Crystal	Space group	Case	Method	Remark	Result	lab value
Ca3Ga2V3O12	Ia-3d	-	HSE06	-	calculated band gap 2.82 eV	-
MgAgAs-type ScAuSn	-	(100) facet	r2SCAN	may be polar	surface energy 1.52 J/m²	-
BiMnSbS4	Cmc21	-	r2SCAN+rVV10	-	net magnetic moment 0.00 μB per atom	-
Sn5TaO8	P-4b2	-	r2SCAN	-	volume 17.2 Å³ per atom	-
Ag2CdGeTe4	I-4	-	HSE06 with spin-orbit coupling	-	calculated band gap 0.57 eV	-
AgHgF3	R3c	-	r2SCAN	-	bulk modulus 60 GPa	-
LuAl3C3	R3m	-	r2SCAN	-	density 5.71 g/cm³; energy above competing phases 12 meV/atom; cohesive energy 5.88 eV/atom	-
Ba2Pt3Ag6Cd8	R-3m	(11-20) surface	r2SCAN	-	surface energy 0.77 J/m²	-
Sc2WAl3	R-3m	-	PBEsol, Reuss's bound at 300 K	-	Reuss bulk modulus at 300 K by PBEsol 112.4 GPa	-
Sc2S3	R-3m	-	r2SCAN+D4	-	formation energy -2.15 eV per atom	Sc2S3 (Fddd): formation enthalpy -1171.5 kJ/mol (298 K)
ScGa(BO3)2	R-3	-	r2SCAN	-	shear modulus 100 GPa; Young's modulus 257 GPa	-
BaBiO3	Pnnm	-	HSE06	-	calculated band gap 1.03 eV	-
CuSbSe	Pnma	-	r2SCAN	-	shear modulus 25 GPa; Young's modulus 65 GPa	-
CuSiO3	P-62m	-	r2SCAN+U+rVV10	-	shear modulus 36 GPa; Young's modulus 93 GPa	-
K6Ir2O9	Cmcm	-	r2SCAN	-	density 4.22 g/cm³; energy above competing phases 15 meV/atom; cohesive energy 3.98 eV/atom	-
LaCuMgS3	Cmcm	-	r2SCAN	-	bulk modulus 78 GPa	-